Calculated properties

compound  space group  system  method  remark  result
LaRhSb2  C2/m  Ni_Rh, 1 in 8  HSE06  -  substitution energy 0.22 eV
Cr3Si-type Mo3Al  -  Li_Mo, 1 in 24  r2SCAN+rVV10  -  density of states within about 0.4 eV of the Fermi level 0.489 states/eV per atom
Cs3PdH5  P4/mbm  -  HSE06  -  calculated widest gap near the Fermi level 3.171 eV; calculated gap between filled and empty levels 3.171 eV
CuTeSeCl  P21/c  sheet, 3 layers  HSE06+D3  -  cleavage energy 0.30 J/m2
Zr5RhZn4(1 1 0) slab  P4/mmm  4.7 Å film  PET-OMat-S (machine-learned potential)  -  surface energy 1.47 J/m2
CmO2  Fm-3m  N substituting for O, 1 in 16  PBEsol  -  net spin moment of the cell 47 μB; largest spin moment on one atom 5.722 μB
L12 CrPt3  -  Ta_Cr, 1 in 8  MACE-MPA-0 (machine-learned potential)  -  substitution energy -1.83 eV
SnSiGe2(0 1 0) slab  Imm2  13.6 Å film, hydrogen-capped  HSE06  -  calculated band gap 0.47 eV
TaW(3 1 1) slab  Fd-3m  3.9 Å film  HSE06  doubtful: it includes the strain energy of another functional's geometry  surface energy 3.48 J/m2
Sr3GeO  Pnma  Se_O, 1 in 8  AM05  -  calculated widest gap near the Fermi level 0.579 eV; calculated gap between filled and empty levels 0.579 eV
MgSc3Ru2  P4/mmm  -  WC  -  density of states within about 0.4 eV of the Fermi level 0.590 states/eV per atom
AuAsTe(0 1 0) slab  Pnma  9.0 Å film  PBEsol  -  electron affinity 4.67 eV
HfZr2Ti2N5(1 1 0) slab  I4mm  8.9 Å film  HSE06  doubtful: it includes the strain energy of another functional's geometry  surface energy 1.40 J/m2
ScCu2Si  Cmcm  As_Si, 1 in 8  HSE06  -  density of states within about 0.4 eV of the Fermi level 0.298 states/eV per atom
La2Ir3Ga  R-3m  Ni_Ir, 1 in 12  r²SCAN  -  density of states within about 0.4 eV of the Fermi level 0.524 states/eV per atom
Cd2Zn2S3Te(11-20) slab  R3m  4.0 Å film  r²SCAN  -  surface energy 0.22 J/m2